Task: estimate the r²SCAN result for an In atom (bonded to 5 O; 3.67 Å from the defect) at an O vacancy holding one H (charge -1; as H on metal; the missing O was bonded to 2 Ga and 1 Zn; nearest metals Zn at 1.6 Å, Ga at 1.8 Å, Ga at 1.9 Å, Zn at 3.2 Å and In at 3.3 Å) in glassy InGaZnO4 (remark: not checked against measurements; a learned potential made the glass; it may ionize in a larger cell; metals trap two of the electrons, and in HSE06 such forms are almost never as stable as charge +1; without the cell's charged background, about 0.2 eV higher per unit of positive charge; with the core hole its sign may differ).
Answer: initial-state In 1s binding-energy shift (relative to its element's mean in the defect-free film) -0.38 eV and initial-state In 1s binding-energy shift (relative to the same atom without the defect) 0.04 eV

Task: estimate the r2SCAN on r2SCAN+rVV10 geometries result for a free-standing (110) slab of polar orthorhombic (Pca21) Hf0.5Zr0.5O2 with 8 cation layers (both faces modified, each with 3 × (2 F replacing one O) per 37 Å² cell, Hf and Zr occupying alternate planes, polar along c) (remark: not checked against measurements).
Answer: energy of the crystal that it was cut from relative to the bulk monoclinic (P21/c) phase 55.3 meV per cation

Q: What does r²SCAN give for Cl on the Mo site at the (112)[1-10] symmetric tilt grain boundary in C11b MoSi2 (preferred segregation site, areal solute density 1/0.82 nm⁻²)?
A: The shortest Cl-Si distance from the solute is 2.42 Å, the shortest Cl-Mo distance from the solute is 2.55 Å and the Voronoi volume of the Cl solute is 17.3 Å³.

Task: estimate the HSE06 on r2SCAN geometries result for an O atom (bonded to 4 Zn; 3.38 Å from the defect) at an O vacancy (charge 0; the missing O was bonded to 1 In and 3 Zn; nearest metals In at 1.3 Å, Zn at 1.7 Å, Zn at 2.4 Å, Zn at 2.6 Å and Zn at 3.5 Å) in non-crystalline In-Zn oxide of metal composition In:Zn = 1:2 (remark: such values missed their lab check; a learned potential made the glass).
Answer: quadrupole coupling C_Q of ¹⁷O 2.82 MHz

Q: What does r²SCAN give for a Zn atom (bonded to 4 O; 1.98 Å from the defect) at an O vacancy (charge +2; the missing O was bonded to 1 Ga and 2 Zn; nearest metals Zn at 2.0 Å, Ga at 2.0 Å, Zn at 2.5 Å, Zn at 3.2 Å and Ga at 3.2 Å) in non-crystalline Ga-Zn oxide of metal composition Ga:Zn = 1:5 (remark: such values missed their lab check; a learned potential made the glass)?
A: The quadrupole coupling C_Q of ⁶⁷Zn is 21.9 MHz and the field-gradient asymmetry η is 0.66.

Task: estimate the rev-vdW-DF2 result for RuF3* on Al-terminated RuAl(100) precovered with 9.3 Al*/nm² (slab area 1.07 × 10⁻¹⁴ cm² per cell) (remark: this method missed its lab check on clean surfaces; a bond is so stretched that an adsorbate may be little more than its pieces; an adsorbed state may be short-lived).
Answer: adsorption energy (negative if bound) -7.46 eV

Q: What does transition-state theory on ωB97M-V//r2SCAN+rVV10 give for the reaction O-[C4H12NSi]* + AlMe2(OiPr) → O-AlMe(OiPr)* + [C4H12NSi]Me (AlMe2(OiPr) = isopropoxodimethylaluminium) at a full inhibitor layer of bis(dimethylamino)dimethylsilane (bound by SiMe2(NMe2)2 + H* → SiC4H12N* + C2H7N; 2.1 per nm²), less one molecule per cell, on amorphous SiO2 with 4.1 OH/nm² (1.45 nm² supercell, gas pressure 10 Pa) (remark: not checked against measurements; one patch of a glass that a learned potential made; the reference layer relaxed to a lower form; the slab has a lower form; with estimated vibrations)?
A: The log10 of the net rate per site in s⁻¹, ignoring competing reactions (150 °C) is -13.6, the log10 of the net rate per site in s⁻¹, ignoring competing reactions (250 °C) is -8.9 and the log10 of the net rate per site in s⁻¹, ignoring competing reactions (350 °C) is -7.6.

Task: estimate the ωB97M-V//ωB97X-D3(BJ) result for the unimolecular gas-phase decomposition of GaCl2(OH2) to GaCl2 + H2O (remark: not checked against measurements).
Answer: bond dissociation energy at 0 K 0.60 eV